SnW2MoS8 (Pmm2), In substituting for W (site 1 of 2), 1 in 4 by rVV10 -> substitutional energy 3.4 eV
Hf$_{2}$PbC MAX phase, Si at the C position, 1 in 8 by DFT-PBEsol -> substitutional energy 2.4 eV
Fr₂PtCl₆ (Fm-3m, no. 225), I substitutional on Cl (I_Cl), 1 of 24 replaced by r2SCAN+rVV10 (remark: doubtful: it includes the strain energy of another functional's geometry) -> substitutional energy 0.6 eV
La5Ru3Al2 (I213), Fe substituting for Ru, 1 in 12 by DFT-PBEsol (remark: doubtful) -> substitutional energy 1.0 eV
trigonal Ag$_{3}$In$_{4}$Sn (P3m1, No. 156), Cd at the In position (next to 3 Ag and 9 In), 1 in 16 by MACE-MPA-0 (machine-learned potential) -> substitutional energy -0.1 eV
hexagonal Ca$_{6}$NiSb$_{2}$ (P-62m, No. 189), As at the Sb position, 1 in 12 by DFT-r2SCAN -> substitutional energy -0.2 eV
CuAl2-type FeGe$_{2}$, Ni at the Fe position, 1 in 8 by r2SCAN+rVV10 (remark: doubtful: it includes the strain energy of another functional's geometry) -> substitutional energy -0.1 eV
Al6C3N2 (R-3m), S substituting for C (6-fold site), 1 in 12 by DFT-PBEsol -> substitutional energy 1.2 eV
Mo2FeB2 (P4/mbm), C substituting for B, 1 in 12 by DFT-r2SCAN -> substitutional energy 1.9 eV
hexagonal Hf$_{2}$Zr$_{7}$ (P-62m, No. 189), Ti at the Hf position, 1 in 6 by PET-OMat-S (machine-learned potential) -> substitutional energy 0.0 eV
monoclinic HfSi$_{2}$ (C2/c, No. 15), Nb at the Hf position, 1 in 10 by DFT-HSE06 -> substitutional energy 0.6 eV
orthorhombic Y$_{2}$Pt (Pnma, No. 62), Ag at the Pt position, 1 in 8 by MACE-MPA-0 (machine-learned potential) -> substitutional energy 2.2 eV